DFT results

Formula  Space group  Case  Theory  Remark  Result
monoclinic Ag2In  Cm, no. 8  +2.4% biaxial strain in the (001) plane  DFT (LDA)  doubtful  cell volume per atom 17.9 Å³ per atom
Zn2SnSiO6  R3  -  PBE0@PBE  -  theoretical direct band gap 4.760 eV
ZrTe2  -  two-dimensional crystal, +1% uniaxial strain along a shortest lattice vector  DFT-PBEsol  without LO-TO splitting  maximum zone-center phonon frequency (no LO-TO splitting) 218 cm^-1
orthorhombic LaMnPd  Imma, no. 74  on the lattice of LaMnCo  DFT-PBE  -  net magnetization 0.94 μB per atom